Q: What does transition-state theory on rev-vdW-DF2//r²SCAN+rVV10 give for the reaction [CH2O3S]H* + RuO4 → [CH2O3S]ORuO2(OH)* at a full inhibitor layer of methanesulfonic acid (bound by MeSO3H + OH* → CH3SO3* + H2O; 3.4 per nm²) on a-SiO2 slab with 4.1 surface OH per nm² (lateral cell area 1.45 nm², under 10 Pa of gas) (remark: not checked against measurements; an unconfirmed saddle; one patch of a glass that a learned potential made; the slab has a lower form; with estimated vibrations)?
A: The Arrhenius activation energy of the reaction from the adsorbed state (250 °C) is 1.28 eV, the log10 of the rate constant of the reaction from the adsorbed state in s⁻¹ (250 °C) is -0.8, the log10 of the reverse rate constant in s⁻¹ (250 °C) is -4.4 and the log10 of the reaction probability per collision (250 °C) is -13.5.

Q: What does transition-state theory on r²SCAN+rVV10 give for the reaction Ru(EtCp)2 → C14H17Ru* + H* (by C-H scission; Ru(EtCp)2 = bis(ethylcyclopentadienyl)ruthenium) at a full inhibitor layer of methoxytrimethylsilane (bound by SiMe3(OMe) → SiC4H11O* + ½ H2; 2.5 per nm²) on Ru(0001) (clean surface) (lateral cell area 1.57 nm², under 10 Pa of gas) (remark: not checked against measurements; an unconfirmed saddle; with estimated vibrations)?
A: The Arrhenius activation energy of the reaction from the adsorbed state (250 °C) is 1.02 eV, the log10 of the prefactor of the reaction from the adsorbed state in s⁻¹ (250 °C) is 12.8, the log10 of the rate constant of the reaction from the adsorbed state in s⁻¹ (250 °C) is 3.0, the log10 of the reverse rate constant in s⁻¹ (250 °C) is 3.2 and the log10 of the reaction probability per collision (250 °C) is -9.5.

Q: What does transition-state theory on HSE06-D3(BJ)//r²SCAN+rVV10 give for the reaction [C5H7O2]* + Mo(PhEt)2 → [C5H7O2]Mo(PhEt)* + PhEt (Mo(PhEt)2 = bis(ethylbenzene)molybdenum) at a full inhibitor layer of acetylacetone (enol) (bound by Hacac + NH2* → C5H7O2* + NH3; 3.4 per nm²), less one molecule per cell, on a-Si3N4 with 4.3 NH2/nm² and 4.3 NH/nm² (lateral cell area 1.16 nm², under 10 Pa of gas) (remark: not checked against measurements; crowded by its periodic images; from a constrained structure, not a true saddle; its edge-sharing tetrahedra may be unusually reactive; one patch of a glass that a learned potential made; the slab has a lower form; the top may be a constrained point on the way into the layer; with estimated vibrations)?
A: The Arrhenius activation energy of the reaction from the adsorbed state (250 °C) is 1.68 eV and the log10 of the rate constant of the reaction from the adsorbed state in s⁻¹ (250 °C) is -4.6.

Q: What does transition-state theory on optB88-vdW//r²SCAN+rVV10 give for the reaction Hf(OiPr)4 → C12H27HfO4* + H* (by C-H scission; Hf(OiPr)4 = tetraisopropoxohafnium) at a full inhibitor layer of acetic acid (bound by AcOH → C2H3O2* + ½ H2; 7.4 per nm²) on W(110) (clean surface) (lateral cell area 1.48 nm², under 10 Pa of gas) (remark: not checked against measurements; from a constrained structure, not a true saddle; the inhibitors move aside, over an unknown barrier; with estimated vibrations)?
A: The Arrhenius activation energy of the reaction from the adsorbed state (250 °C) is 4.33 eV, the log10 of the rate constant of the reaction from the adsorbed state in s⁻¹ (250 °C) is -32.0 and the log10 of the reaction probability per collision (250 °C) is -41.8.

Q: What does transition-state theory on r²SCAN+rVV10 give for the reaction Mo(CO)6 → Mo(CO)5* + CO at a full inhibitor layer of (dimethylamino)dimethyl(octyl)silane (bound by SiMe2(nOct)(NMe2) + H* → SiC10H23* + C2H7N; 2.7 per nm²) on a-Al2O3 slab with 7.2 surface OH per nm² (lateral cell area 1.11 nm², under 10 Pa of gas) (remark: not checked against measurements; from a constrained structure, not a true saddle; one patch of a glass that a learned potential made; the slab has a lower form; with estimated vibrations)?
A: The Arrhenius activation energy of the reaction from the adsorbed state (250 °C) is 6.38 eV, the log10 of the prefactor of the reaction from the adsorbed state in s⁻¹ (250 °C) is 12.3, the log10 of the rate constant of the reaction from the adsorbed state in s⁻¹ (250 °C) is -49.2 and the log10 of the reaction probability per collision (250 °C) is -59.8.

Q: What does transition-state theory on r²SCAN+rVV10 give for the reaction [C4H4N]* + HfCp(NMe2)3 → NMe2* + [C4H4N]Hf(C5H5)(NMe2)2 (HfCp(NMe2)3 = (cyclopentadienyl)tris(dimethylamido)hafnium) at a full inhibitor layer of pyrrole (bound by pyrrole + OH* → C4H4N* + H2O; 3.3 per nm²) on a-HfO2 slab with 6.7 surface OH per nm² (lateral cell area 1.19 nm², under 10 Pa of gas) (remark: not checked against measurements; an unconfirmed saddle; one patch of a glass that a learned potential made; with estimated vibrations)?
A: The Arrhenius activation energy of the reaction from the adsorbed state (250 °C) is 1.34 eV, the log10 of the prefactor of the reaction from the adsorbed state in s⁻¹ (250 °C) is 9.5, the log10 of the rate constant of the reaction from the adsorbed state in s⁻¹ (250 °C) is -3.4, the log10 of the reverse rate constant in s⁻¹ (250 °C) is -0.1 and the log10 of the reaction probability per collision (250 °C) is -13.9.

Task: estimate the transition-state theory on optB88-vdW//r²SCAN+rVV10 result for the reaction [C4H9S]* + SiH2I2 → I* + [C4H9S]SiH2I at a full inhibitor layer of butanethiol (bound by BuSH → C4H9S* + ½ H2; 5.6 per nm²) on bare TiN(100) slab (lateral cell area 1.78 nm², under 10 Pa of gas) (remark: not checked against measurements; a higher saddle may lie on the way; an unconfirmed saddle; other bonds change too; the reference layer relaxed to a lower form; with estimated vibrations).
Answer: Arrhenius activation energy of the reaction from the adsorbed state (400 °C) 1.79 eV, log10 of the rate constant of the reaction from the adsorbed state in s⁻¹ (400 °C) 0.0, log10 of the reverse rate constant in s⁻¹ (400 °C) 2.4 and log10 of the reaction probability per collision (400 °C) -15.0